First-principles data

PBE+D3(BJ) gives a 2D form of trigonal BeCl2 in P-3m1 (3 layers) an ionisation energy of 7.57 eV.
PBE+D4 predicts that a 2D form of hexagonal ordered In0.5Ga0.5Te in P63mc (2 layers) (remark: doubtful) has an ionisation energy of 4.88 eV.
RPBE gives O replacing H (site 3 of 3) in orthorhombic Ba2CuH6 in Cmce (8.33% O) an electronic density of states near the Fermi level (within about 0.4 eV) of 0.164 states/eV per atom.
PBEsol gives orthorhombic ordered ThSi0.5Ge0.5 in Pmc21 a volume per atom of 24.2 Å3/atom.
MACE-MPA-0 (machine-learned potential) gives Si replacing P in cubic TiP2O7 in Pa-3 (1 in 8) a substitution energy of -0.63 eV.
PBE gives the (001) surface of CrB-type VB in Cmcm (7.4 Å film) a nearest-neighbor distance averaged over all atoms of 1.967 Å, a film thickness t from the outermost nuclear positions of 5.822 Å and a smallest interatomic separation of 1.737 Å.
PBE gives rhombohedral GeTe(11-20) (4.2 Å film) a conduction band minimum below the vacuum level of 4.07 eV. In experiments on GeTe (R3m), the electron affinity is 4.2 eV (2e+20 carriers per cm³, from Al-Al2O3-GeTe junction, tunnelling).
MACE-MPA-0 (machine-learned potential) gives monoclinic Mg5HgSTe3Se2 in Cm a volume per atom of 30.5 Å3/atom.